DFT results

crystal & symmetry & case & theory & remark & result \\
\hline
B20 CoSi(001) / one sheet of graphene / B20 CoSi(001) junction & - & ordered from the bottom up, 4:15:4 surface-cell coincidence, maximum strain 1.5%, close-packed rows of each crystal rotated from the preceding one's by 7° then 7°, zigzag rows for the 2D layer & PBEsol + Landauer transport & the same calculation in r2SCAN missed its lab check on sharp joins of pure metals; an idealized interface; sensitive to the cell, as the crystal has few channels; its magnetic state is unsure; a lower structure may exist & area-specific resistance 772 fΩ m²; electron reflection coefficient R (mean) 98.4 %; Landauer conductance per unit area 0.001274 ×10¹⁵ S/m² \\
4H-SiC & - & C-site P next to a C vacancy defect, 4H polytype, charge +1, on the C site with 4 Si at 1.89 Å and the C site with 4 Si at 1.88 to 1.90 Å, atom: C with 4 Si at 1.89 to 1.96 Å, 3.0 Å from the defect & PBEsol ΔSCF on r²SCAN geometries & such values missed their lab check & C 1s binding energy shift with respect to the corresponding site in the pristine bulk 0.61 eV; C 1s XPS chemical shift vs. the mean of all carbon sites in the defect-free crystal 0.63 eV \\
SiH2Cl2 adsorbed on Mo(111) & - & - & detailed balance with unit sticking on RPBE//rev-vdW-DF2 & the same calculation in rev-vdW-DF2 missed its lab check on binding energies; some starts fell apart, so it may be short-lived & log10 of the desorption rate constant in s⁻¹ at 200 °C 4.4; log10 of the desorption rate constant in s⁻¹ at 300 °C 6.5; log10 of the desorption rate constant in s⁻¹ at 400 °C 7.9 \\
the reaction Rh(CH2CHCH2)3* → Rh(CH2CHCH2)2(CH2CHCH)* + H* on Rh(111) precovered with 3.8 NH per nm² & - & 1.57 nm² cell & harmonic transition-state theory on rev-vdW-DF2 & this method missed its lab check on clean surfaces' barriers; may be too fast, as any rise to the separated fragments isn't counted & 200 °C forward rate constant, log10(k/s⁻¹) 6.4; 300 °C forward rate constant, log10(k/s⁻¹) 7.6; 400 °C forward rate constant, log10(k/s⁻¹) 8.5 \\
Pb atom occupying the B lattice site of a freestanding h-BN single layer & - & - & HSE06 & a charge is only barely stable & most stable charge state for E_F at midgap -1 e; maximum stable charge state 1 e; lowest stable charge state -1 e \\
Re–Au pair (neutral atoms, isolated) & - & lowest-energy state found, classical scattering from the repulsive branch, Au incident on Re at rest, as a function of laboratory energy & scalar-relativistic r²SCAN & not checked against measurements & nuclear stopping cross-section S_n(E) at E = 206 eV 568 eV Å²; nuclear stopping cross-section S_n(E) at E = 617 eV 1140 eV Å²; nuclear stopping cross-section S_n(E) at E = 2058 eV 2300 eV Å²; nuclear stopping cross-section S_n(E) at E = 6173 eV 4070 eV Å² \\
an isolated pair of neutral Li and Xe atoms & - & lowest electronic state found, positive if the Xe end is positive & scalar-relativistic r²SCAN & - & dipole moment at R = 0.8 Å 1.47 D; dipole moment at R = 0.9 Å 2.55 D; dipole moment at R = 1 Å 3.11 D; dipole moment at R = 1.1 Å 3.32 D; dipole moment at R = 1.2 Å 3.48 D; dipole moment at R = 1.3 Å 3.66 D \\
Ge & - & monovacancy, at the measured lattice, charge -1, spin 1/2, about Cs symmetry, nucleus: Ge with 4 Ge at 2.45 to 2.47 Å, 4.21 Å from the atom with the most spin & PBEsol on HSE06 geometries & probably depends on the cell's size; sensitive to the k-mesh; rough, as it's sensitive to the k-mesh; the isotropic part lacks core polarization & isotropic ⁷³Ge hyperfine constant -5.90 MHz; uniaxial part (A∥ − A_iso)/2 of the Ge-73 hyperfine tensor -1.52 MHz \\
Sn replacing Ga near the interface of an amorphous Al2O3 layer on amorphous InGaZnO4 & - & a-InGaZnO4 side of interface 1, d = 0.6 Å & HISS & one site in one model; shallow levels aren't counted & stable charge q between the valence and conduction band edges of a-InGaZnO4 1 e \\
monoclinic HfO2 & - & Hf-site Sn, μ_i = μ_i(pure element) for every species & HSE06 & a hybrid suits this metal reservoir poorly; not checked against measurements & formation energy with the Fermi level at midgap 6.43 eV; stable charge state q at midgap E_F 0.00 e; energy of formation for net charge 0 with the electron chemical potential at the VBM 6.43 eV; energy of formation for net charge -2 with the electron chemical potential at the VBM 15.48 eV \\
SiO adsorbed on Ru(10-11) & - & - & r²SCAN+rVV10//rev-vdW-DF2 & the same calculation in rev-vdW-DF2 missed its lab check & adsorption energy ΔE_ads (exothermic negative) -4.05 eV; formation energy E_f with respect to gaseous H2O, SiH4 and H2 -2.29 eV \\
amorphous oxide with a metal composition of In:Ga:Zn = 10:1:1 & - & Ga atom (bonded to 5 O at 1.89 to 2.15 Å), quenched, defect-free, sample ID 2 & r2SCAN & such values missed their lab check; a learned potential made the glass & C_Q(⁷¹Ga) 15.2 MHz; quadrupolar asymmetry parameter η_Q 0.42 \\
amorphous InGaZnO4 of low density (5.24 g/cm³) & - & In atom (bonded to 6 O at 2.10 to 2.50 Å), defect-free, quenched sample 2 & HSE06 on r²SCAN geometries & such values missed their lab check, which had only other elements; a learned potential made the glass & ¹¹⁵In nuclear quadrupole coupling constant (C_Q) -260 MHz \\
gaseous HNsBu2 & - & name: di-sec-butylamine & ωB97M-V//ωB97X-D3(BJ) & - & cation relaxation energy (E_relaxed − E_neutral geometry) -0.65 eV \\
octafluorocyclobutane adsorbed on bare bixbyite In2O3(111) & - & molecular adsorption, coverage 0.56 nm⁻² & rev-vdW-DF2//r²SCAN+rVV10 & not checked against measurements & adsorbate binding energy E_b (more negative = stronger binding) -0.37 eV \\
isolated O2 molecule on unsupported graphene with a V_6 pore (one hexagon removed) lined by 6 O atoms in place of C & - & - & r²SCAN+rVV10 & r2SCAN+rVV10 missed its lab check on the few such cases measured; only a gas that has settled in a well meets a barrier & permeation TS energy (gas-phase reference) -0.063 eV \\
Cu & Fm-3m, #225 & substitutional P dopant & PBEsol + defect scattering theory & - & residual resistivity increase per at.% of defects, dilute limit 6.52 μΩ cm per at.% \\
gaseous InClI⁺ & - & singlet, cation of: chloroiodoindium & ωB97X-D3(BJ) & - & harmonic normal-mode frequency no. 1 of 4 counted from the lowest 76 cm^-1; harmonic normal-mode frequency no. 2 of 4 counted from the lowest 77 cm^-1; harmonic normal-mode frequency no. 3 of 4 counted from the lowest 244 cm^-1; harmonic normal-mode frequency no. 4 of 4 counted from the lowest 471 cm^-1 \\
HfF4(100) & - & reaction Hf* + 4 F* + Ga(NMe2)3(g) → Hf vacancy + HfF3(NMe2)(g) + GaF(NMe2)2(g) at a top Hf atom (originally bonded to 6 F), periodic surface cell, 1.52 nm² in area & HSE06-D3(BJ)//r²SCAN+rVV10 & r2SCAN+rVV10 missed its lab check on which materials etch & total reaction energy per atom removed 3.58 eV \\
bond scission in CH2NH2* yielding CHNH2* + H* on hexagonal MoSi2(10-11) terminated by Si atoms & - & - & harmonic transition-state theory on rev-vdW-DF2 & this method missed its lab check on barriers & log10 of the site-normalized backward rate constant in s⁻¹ at unit coverages, 300 °C 7.5 \\
surface reaction IrF2_ads → IrF_ads + F_ads on single-crystal Ir(111) & - & - & optB88-vdW//rev-vdW-DF2 & this method puts whole depositions too far uphill & reaction energy for separately adsorbed reactants and products -0.32 eV \\
Cu–Br pair (neutral atoms, isolated) & - & CM-frame energies, classical scattering off the repulsive wall of the lowest electronic state found & scalar-relativistic r²SCAN & not checked against measurements & momentum-transport cross section for collisions at 100 eV 3.63 Å²; momentum-transport cross section for collisions at 300 eV 2.33 Å²; momentum-transport cross section for collisions at 1000 eV 1.32 Å²; momentum-transport cross section for collisions at 3000 eV 0.678 Å² \\
gaseous butylphosphonic acid (BuPO3H2) & - & O atom (bonded to P), free gas-phase molecule & RPBE ΔSCF on r²SCAN+rVV10 geometries & - & vacuum-referenced O 1s core-level binding energy calibrated against one experimental peak 536.61 eV; O 1s core-level shift with respect to O bound to 2 H atoms in gaseous H2O -3.29 eV \\
the gas-phase reaction ReO3(NEt2) → ReO3 + NEt2 & - & - & r²SCAN-D4//PBE0-D3(BJ) & not checked against measurements & bond dissociation enthalpy at 298 K 349.6 kJ mol⁻¹ \\